First-principles data

r2SCAN+SOC gives the Cu₇GaSi₂ (100) surface [I4/mmm, #139] (thickness t = 5.9 Å) (remark: doubtful: it includes the strain energy of another functional's geometry) a surface energy γ of 1.26 J m-2.

DFT-HSE06 predicts that the (11-20) surface of BaMgCu2 [P63/mmc] (9.0 Å film) (remark: doubtful: it includes the strain energy of another functional's geometry) has a surface energy γ of 0.64 J m-2.

DFT-HSE06 gives the HfTi₄N₄ (001) surface [I4/m, #87] (thickness t = 8.4 Å) (remark: doubtful: it includes the strain energy of another functional's geometry) a surface energy γ of 1.59 J m-2.

DFT-HSE06 predicts that the AuAgIn (110) surface [I4mm, #107] (thickness t = 12.6 Å) (remark: doubtful: it includes the strain energy of another functional's geometry) has a surface energy γ of 0.43 J m-2.

DFT-r2SCAN gives the Ti₃Nb₃Ge₂Si (10-10) surface [P-62m, #189] (thickness t = 5.9 Å) a surface energy γ of 2.40 J m-2.

MACE-MPA-0 (machine-learned potential) predicts that the CoNiSi₂ (010) surface [Pmc2₁, #26] (thickness t = 5.8 Å) has a surface energy γ of 2.90 J m-2.

r2SCAN+rVV10 predicts that the MgMnF₄ (110) surface [C2/c, #15] (thickness t = 9.2 Å) has a surface energy γ of 0.76 J m-2.

TM gives the SrMg₂Cu₂Sn₂ (10-11) surface [R-3m, #166] (thickness t = 11.5 Å) (remark: doubtful: it includes the strain energy of another functional's geometry) a surface energy γ of 1.32 J m-2.

DFT-PBEsol gives the Cs₂Ga₂As₂O (110) surface [C2/m, #12] (thickness t = 3.8 Å) a surface energy γ of 0.30 J m-2.

vdW-DF-cx gives the LaPt (110) surface [Fm-3m, #225] (thickness t = 8.4 Å) (remark: doubtful: it includes the strain energy of another functional's geometry) a surface energy γ of 1.24 J m-2.

DFT-HSE06 gives the V₂WMo₂ (0001) surface [R-3m, #166] (thickness t = 8.9 Å) (remark: doubtful: it includes the strain energy of another functional's geometry) a surface energy γ of 3.31 J m-2.

WC predicts that the AgSnBi (110) surface [I4mm, #107] (thickness t = 11.9 Å) (remark: doubtful: it includes the strain energy of another functional's geometry) has a surface energy γ of 0.42 J m-2.

DFT-HSE06 gives the Ba₂VS₄ (100) surface [I4/mmm, #139] (thickness t = 11.5 Å) (remark: doubtful: it includes the strain energy of another functional's geometry) a surface energy γ of 0.35 J m-2.

r2SCAN+rVV10 predicts that the (010) surface of La5CoAu2 [Pbam] (12.4 Å film) has a surface energy γ of 0.99 J m-2.

DFT-PBEsol predicts that the Sr₃Ca₄ (001) surface [I4/mmm, #139] (thickness t = 15.1 Å) has a surface energy γ of 0.40 J m-2.

DFT-PBEsol gives the Pt₂NiCu₃ (001) surface [I4₁/amd, #141] (thickness t = 5.5 Å) a surface energy γ of 2.04 J m-2.

r2SCAN+D3(BJ) predicts that the La₆CSb₂ (111) surface [Fm-3m, #225] (thickness t = 17.3 Å) has a surface energy γ of 0.84 J m-2.

DFT-PBEsol predicts that the K₂AgCoH₆ (11-20) surface [P-3m1, #164] (thickness t = 8.4 Å) has a surface energy γ of 0.35 J m-2.

DFT-PBEsol predicts that the (010) surface of Sc3AsTe3 [P21/m] (3.9 Å film) has a surface energy γ of 0.71 J m-2.

DFT-PBEsol gives the (110) surface of LiScIrSb [F-43m] (9.0 Å film) a surface energy γ of 1.27 J m-2.

PET-MAD-S 1.6 (machine-learned potential) gives the HgPb₂Br₄ (001) surface [C2/m, #12] (thickness t = 14.4 Å) a surface energy γ of 0.13 J m-2.

r2SCAN+rVV10 predicts that the Cd₅S₂Se₃ (100) surface [C2, #5] (thickness t = 18.9 Å) has a surface energy γ of 0.85 J m-2.

DFT-PBEsol gives the CaPdBN (100) surface [P4/nmm, #129] (thickness t = 13.1 Å) a surface energy γ of 1.40 J m-2.

PET-OMat-S (machine-learned potential) predicts that the Pt₂CuIn (100) surface [I4/mmm, #139] (thickness t = 8.1 Å) has a surface energy γ of 1.39 J m-2.

WC predicts that the (110) surface of FeCo4 [I4/m] (13.2 Å film) (remark: doubtful: it includes the strain energy of another functional's geometry) has a surface energy γ of 3.15 J m-2.

DFT-r2SCAN gives the TiHf₂NbO₈ (010) surface [Cmmm, #65] (thickness t = 10.2 Å) a surface energy γ of 0.98 J m-2.

DFT-PBEsol predicts that the (001) surface of Au2Ag3 [C2/m] (9.1 Å film) has a surface energy γ of 1.25 J m-2.

SG4 predicts that the YAu₈Al₂ (110) surface [C2/m, #12] (thickness t = 12.1 Å) (remark: doubtful: it includes the strain energy of another functional's geometry) has a surface energy γ of 1.43 J m-2.

DFT-PBEsol predicts that the RuAgO₄ (010) surface [P-1, #2] (thickness t = 9.6 Å) has a surface energy γ of 0.35 J m-2.

EAM (force field) predicts that the Pd₅Ag₄ (100) surface [I4/mmm, #139] (thickness t = 16.8 Å) has a surface energy γ of 1.47 J m-2.

DFT-HSE06 gives the Li₂CaI₄ (110) surface [C2/m, #12] (thickness t = 8.6 Å) a surface energy γ of 0.16 J m-2.

DFT-r2SCAN gives the HfNbIn (110) surface [I4mm, #107] (thickness t = 12.5 Å) a surface energy γ of 1.79 J m-2.